Calculations on Ti2NbSb (P4/mmm) with r2SCAN yield a modulus of rigidity (G) of 72.8 GPa, an E of 185 GPa, a negative ratio of transverse to axial strain of 0.27, a density of 7.11 g/cc, a bulk modulus (K) of 135 GPa and a universal anisotropy index A^U of 0.18.
Calculations on rhombohedral GaNb4Te8 (R3m, rhombohedral) with r2SCAN+rVV10 yield a modulus of rigidity (G) of 28.6 GPa, an E of 74.3 GPa, a negative ratio of transverse to axial strain of 0.30, a density of 6.92 g/cc, a bulk modulus (K) of 61.9 GPa and a universal anisotropy index A^U of 0.28.
Calculations on triclinic C22H12N6NiS4 (P-1, triclinic) with r2SCAN+rVV10 yield a modulus of rigidity (G) of 5.7 GPa, an E of 15.1 GPa, a negative ratio of transverse to axial strain of 0.34, a density of 1.72 g/cc, a bulk modulus (K) of 13.5 GPa and a universal anisotropy index A^U of 8.5.
Calculations on rhombohedral Sc4Ir2CuZn (R-3m, rhombohedral) with r2SCAN yield a modulus of rigidity (G) of 47.8 GPa, an E of 128 GPa, a negative ratio of transverse to axial strain of 0.34, a density of 8.45 g/cc, a bulk modulus (K) of 131 GPa and a universal anisotropy index A^U of 0.51.
With r2SCAN, we obtain for FePt5 (Cmmm) a modulus of rigidity (G) of 90.2 GPa, an E of 242 GPa, a negative ratio of transverse to axial strain of 0.34, a density of 19.2 g/cc, a bulk modulus (K) of 253 GPa and a universal anisotropy index A^U of 0.47.
Calculations on monoclinic CsCeS2F (P2_1/m, monoclinic) with r2SCAN+rVV10 yield a modulus of rigidity (G) of 9.4 GPa, an E of 25.4 GPa, a negative ratio of transverse to axial strain of 0.35, a density of 3.98 g/cc, a bulk modulus (K) of 25.7 GPa and a universal anisotropy index A^U of 4.1.
With r2SCAN+rVV10, we obtain for orthorhombic Sr5As4 (Cmce, orthorhombic) a modulus of rigidity (G) of 26.0 GPa, an E of 65.1 GPa, a negative ratio of transverse to axial strain of 0.25, a density of 4.61 g/cc, a bulk modulus (K) of 43.5 GPa and a universal anisotropy index A^U of 0.51.
With r2SCAN, we obtain for K2PtTe3O12 (R-3m) a modulus of rigidity (G) of 83.4 GPa, an E of 202 GPa, a negative ratio of transverse to axial strain of 0.21, a density of 5.51 g/cc, a bulk modulus (K) of 114 GPa and a universal anisotropy index A^U of 0.25.
Calculations on tetragonal ZrPd7As2 (I4/mmm, tetragonal) with r2SCAN yield a modulus of rigidity (G) of 43.6 GPa, an E of 120 GPa, a negative ratio of transverse to axial strain of 0.38, a density of 9.92 g/cc, a bulk modulus (K) of 160 GPa and a universal anisotropy index A^U of 0.62.
Calculations on tetragonal ScRuCu2 (P4/mmm, tetragonal) with r2SCAN yield a modulus of rigidity (G) of 51.4 GPa, an E of 138 GPa, a negative ratio of transverse to axial strain of 0.35, a density of 8.11 g/cc, a bulk modulus (K) of 149 GPa and a universal anisotropy index A^U of 2.7.
With r2SCAN, we obtain for tetragonal Sr4YMg5 (P4/mmm, tetragonal) a modulus of rigidity (G) of 14.8 GPa, an E of 36.7 GPa, a negative ratio of transverse to axial strain of 0.24, a density of 2.68 g/cc, a bulk modulus (K) of 23.8 GPa and a universal anisotropy index A^U of 2.0.
With r2SCAN+U, we obtain for Sr3Ga8Ti3O20 (P-1) a modulus of rigidity (G) of 43.9 GPa, an E of 114 GPa, a negative ratio of transverse to axial strain of 0.30, a density of 4.75 g/cc, a bulk modulus (K) of 88.5 GPa and a universal anisotropy index A^U of 0.61.
With r2SCAN, we obtain for orthorhombic TiCuIn (Cmcm, orthorhombic) a modulus of rigidity (G) of 54.4 GPa, an E of 140 GPa, a negative ratio of transverse to axial strain of 0.29, a density of 7.65 g/cc, a bulk modulus (K) of 110 GPa and a universal anisotropy index A^U of 0.81.
Calculations on Zr8Pd3In (P4/mmm) with r2SCAN yield a modulus of rigidity (G) of 42.9 GPa, an E of 115 GPa, a negative ratio of transverse to axial strain of 0.34, a density of 7.77 g/cc, a bulk modulus (K) of 119 GPa and a universal anisotropy index A^U of 1.6.
Calculations on orthorhombic Y3TaB7 (Cmcm, orthorhombic) with r2SCAN yield a modulus of rigidity (G) of 140 GPa, an E of 330 GPa, a negative ratio of transverse to axial strain of 0.17, a density of 6.44 g/cc, a bulk modulus (K) of 168 GPa and a universal anisotropy index A^U of 0.11.
Calculations on trigonal Sc2Rh3In (P-3m1, trigonal) with r2SCAN yield a modulus of rigidity (G) of 73.2 GPa, an E of 190 GPa, a negative ratio of transverse to axial strain of 0.30, a density of 8.67 g/cc, a bulk modulus (K) of 160 GPa and a universal anisotropy index A^U of 0.00.
With r2SCAN, we obtain for orthorhombic Nb11Ru (Immm, orthorhombic) a modulus of rigidity (G) of 36.5 GPa, an E of 103 GPa, a negative ratio of transverse to axial strain of 0.41, a density of 8.86 g/cc, a bulk modulus (K) of 186 GPa and a universal anisotropy index A^U of 1.7.
Calculations on wolframite-type gallium tantalate with r2SCAN yield a modulus of rigidity (G) of 95.3 GPa, an E of 250 GPa, a negative ratio of transverse to axial strain of 0.31, a density of 8.22 g/cc, a bulk modulus (K) of 221 GPa and a universal anisotropy index A^U of 0.25.
Calculations on Li3PaSe4 (P2/c) with r2SCAN yield a modulus of rigidity (G) of 18.3 GPa, an E of 46.7 GPa, a negative ratio of transverse to axial strain of 0.28, a density of 5.30 g/cc, a bulk modulus (K) of 34.5 GPa and a universal anisotropy index A^U of 0.23.
Calculations on BaRhAgSb2 (P4/nmm) with r2SCAN+rVV10 yield a modulus of rigidity (G) of 34.9 GPa, an E of 91.1 GPa, a negative ratio of transverse to axial strain of 0.31, a density of 8.00 g/cc, a bulk modulus (K) of 78.3 GPa and a universal anisotropy index A^U of 0.14.
Calculations on tetragonal SrPtSn2Si (I4mm, tetragonal) with r2SCAN yield a modulus of rigidity (G) of 36.4 GPa, an E of 94.6 GPa, a negative ratio of transverse to axial strain of 0.30, a density of 7.78 g/cc, a bulk modulus (K) of 78.4 GPa and a universal anisotropy index A^U of 0.09.
With r2SCAN, we obtain for trigonal La2Pd4AlSn (P-3m1, trigonal) a modulus of rigidity (G) of 30.0 GPa, an E of 80.9 GPa, a negative ratio of transverse to axial strain of 0.35, a density of 8.19 g/cc, a bulk modulus (K) of 86.4 GPa and a universal anisotropy index A^U of 0.13.
With r2SCAN, we obtain for tetragonal La2AuIn (P4/mmm, tetragonal) a modulus of rigidity (G) of 20.7 GPa, an E of 55.5 GPa, a negative ratio of transverse to axial strain of 0.34, a density of 8.48 g/cc, a bulk modulus (K) of 59.3 GPa and a universal anisotropy index A^U of 0.43.
Calculations on tetragonal FeRh4Al3 (P4/mmm, tetragonal) with r2SCAN yield a modulus of rigidity (G) of 112 GPa, an E of 287 GPa, a negative ratio of transverse to axial strain of 0.28, a density of 8.59 g/cc, a bulk modulus (K) of 216 GPa and a universal anisotropy index A^U of 0.07.